First-principles data

| Formula | Symmetry | Functional | Formation energy relative to the convex hull [meV per atom] | E_coh [eV/atom] | Crystal density [g/cm³] | Spin-orbit-corrected formation energy per atom [eV/atom] |
|---|---|---|---|---|---|---|
| CrSbS | #198 | DFT-r2SCAN | 143 | 3.47 | 5.67 | -0.476 |